First-principles data

* YMg2Pd9 (space group P4/mmm, no. 123): DFT-r2SCAN average atomic basin volume of yttrium from Bader analysis 13.0 Å³, average atomic basin volume of magnesium from Bader analysis 5.4 Å³, average atomic basin volume of palladium from Bader analysis 18.5 Å³
* BaNbO2(AsO4) (space group P2_1/c, no. 14): DFT-r2SCAN electron effective mass at 11° from [10−1] 6.5 m₀, electron mass parallel to the b-axis 12 m₀, electron effective mass at 12° from [101] 16 m₀
* FeSbO2F2 (space group C2/c, no. 15): r²SCAN+U elastic constant C44 56.0 GPa, elastic constant C55 56.2 GPa, elastic constant C66 54.2 GPa, elastic constant C15 -17.0 GPa, elastic constant C25 -4.4 GPa, elastic constant C35 -28.0 GPa
* Sc4BiP3 (space group P6_3/mmc, no. 194): DFT-r2SCAN partial DOS of Sc 3d states at E_F per eV and Sc atom 0.35, partial DOS of Bi 6s states at E_F per eV and Bi atom 0.005, partial DOS of Bi 6p states at E_F per eV and Bi atom 0.56, partial DOS of P 3p states at E_F per eV and P atom 0.042
* C11H16Cl3N5Pd (space group P-1, no. 2): r²SCAN+rVV10 E(VB) − E(VB−1) 0.00 eV
* TiNiZn (space group P-62m, no. 189): DFT-r2SCAN partial DOS of Ti 3d states at E_F per eV and Ti atom 1.16, partial DOS of Ni 3d states at E_F per eV and Ni atom 0.45, partial DOS of Zn 3d states at E_F per eV and Zn atom 0.016
* CuAu3Ga2 (space group Pmmn, no. 59): DFT-r2SCAN Fermi-level DOS including spin-orbit effects 0.33 per eV per atom
* Ba2PtIn6 (space group P-3m1, no. 164): DFT-r2SCAN (remark: elastically unstable) elastic constant C11 20.1 GPa, elastic constant C12 47.0 GPa, elastic constant C13 36.6 GPa, elastic constant C33 78.3 GPa, elastic constant C44 8.0 GPa, elastic constant C14 -19.2 GPa